Calculated properties

Task: estimate the GGA-PBE result for the (11-20) surface of SnHfGe2 in R3m (8.7 Å film) (remark: doubtful: the cells may differ in a second way, such as a distortion that only some of them made, so their differences needn't come from the stated change).
Answer: computed band gap 0.0 eV

Task: estimate the SevenNet-l3i5+D3(BJ) (machine-learned potential) result for ScTi2TaO8 (scandium titanium tantalum oxide) in I-4, No. 82.
Answer: volume 10 Å³ per atom

Task: estimate the rev-vdW-DF2 result for Sc2Ge2S5 in P-3m1, No. 164.
Answer: volume 21 Å³ per atom

Task: estimate the LDA result for a sheet of MnPtSe3S (remark: doubtful: it includes the strain energy of another functional's geometry).
Answer: energy of mixing from MnPtS4 and MnPtSe4 as such sheets -0.903 meV/atom